crystal & symmetry & system & functional & mean nearest-neighbour (NN) spacing [Å] & height difference between the highest and lowest nuclei in the film [Å] & smallest interatomic separation [Å] \\
\hline
(001) orthorhombic SnAg$_{3}$ surface & - & 5.3 Å thick film & DFT (PBE) & 2.914 & 3.334 & 2.901 \\
(11$\bar{2}$0) HgZnSTe surface & #160 & 8.6 Å thick film & DFT (PBE) & 2.441 & 7.067 & 2.279 \\
Ga4AlN5 & I-4 & (100) surface, 14.1 Å film & DFT (PBEsol) & 1.892 & 13.59 & 1.802 \\
(110) Ru$_{2}$TiTa surface & #123 & 4.4 Å thick film & DFT (PBE) & 2.565 & 2.169 & 2.562 \\